Task: estimate the r²SCAN result for the (100) surface of Sn7S2Se5 (C2/m) (8.4 Å film).
Answer: ionization potential 4.63 eV

Q: What does GGA-PBE give for the (0001) surface of rhombohedral Bi (R-3m) (3.9 Å film)?
A: The ionization potential is 4.65 eV.

Q: What does HSE06@PBE give for a sheet of In2SeS (R3m) (1 layer) (remark: doubtful)?
A: The ionization potential is 6.80 eV.

Task: estimate the GGA-PBEsol result for the Ga2AlAs2Sb (11-20) surface (P3m1, No. 156) (4.1-Å-thick slab).
Answer: ionization potential 5.22 eV

Q: What does LDA give for the (0001) surface of ilmenite-type MgSnO3 (R-3) (14.1 Å film)?
A: The ionization potential is 6.19 eV.

Task: estimate the GGA-PBE result for the Al2NP (11-20) surface (P3m1, No. 156) (7.0-Å-thick slab).
Answer: ionization potential 5.33 eV

Task: estimate the rev-vdW-DF2 result for a freestanding sheet of GeSb2Se4 (R3m, No. 160) (number of layers: 1) (remark: doubtful).
Answer: ionization potential 5.05 eV

Q: What does GGA-PBE give for the (010) surface of Li2CuO2 (Immm) (3.7 Å film)?
A: The ionization potential is 3.20 eV.

Q: What does HSE06@PBE give for the (0001) surface of alpha-quartz SiO2 (P3221) (11.0 Å film)?
A: The ionization potential is 9.76 eV.
Measurements on SiO2 (amorphous) find an ionisation energy of 9.4 eV.

Q: What does GGA-PBEsol give for the Ba2TiO4 (001) surface (I4/mmm, No. 139) (13.5-Å-thick slab)?
A: The ionization potential is 3.29 eV.

Q: What does PBE+D3(BJ) give for the α-LiFeO2-type LiInO2 (001) surface (9.5-Å-thick slab)?
A: The ionization potential is 5.22 eV.

Q: What does HSE06@PBE give for the orthorhombic ZnAs (001) surface (3.8-Å-thick slab)?
A: The ionization potential is 5.07 eV.